Computed values

According to DFT (r2SCAN), a (001)-oriented o-CsCu₅S₃ surface has a surface energy σ of 0.26 J/m2.